First-principles data

r2SCAN+rVV10 gives a single Ar atom on a freestanding 1H-WSe2 monolayer with one Se vacancy in the top surface (remark: r2SCAN+rVV10 missed its lab check on the few such cases measured; bonds of the sheet break open; new bonds form within the sheet; an electronic state is unsure) a barrier from the energy minimum inside the pore to the highest point along the translocation pathway of 6.31 eV.